Simulation summary

## protolytic elimination of HF from Ti(NH$_2$)F$_3$ + NH$_3$ to form Ti(NH$_2$)$_2$F$_2$ in the gas phase
ωB97X-D3(BJ) results
r_Ti–N (new bond in product 1): 1.86 Å
Mayer bond order of the first product's new titanium–nitrogen bond: 1.18
Hirshfeld charge of Ti in the first product: 0.69 e
length of the newly formed H–F bond in the second product: 0.93 Å
H–F Mayer bond order in the second product (new bond): 0.97

## Ru (P63/mmc), Ti-N pair (Ti on Ru's site and interstitial N), 96-site supercell
DFT-r2SCAN results
Ti–N separation in the most stable configuration found: 1.98 Å

## third intermediate in the aqueous cleavage of the Ti-N bond of Ti(NH2)3-NHTi(NH2)3 (a cluster model of a nitrogen-rich nitride of Ti) by H2O2 (keeping its O-O bond), 3 further explicit waters, etchant at 1 mol/L, a path on which the metal first binds the new group; at this point: with the bond whole and a new group other than water on the metal
B3LYP-D4/C-PCM results
Ti-N bond distance (bond to the leaving group): 2.222 Å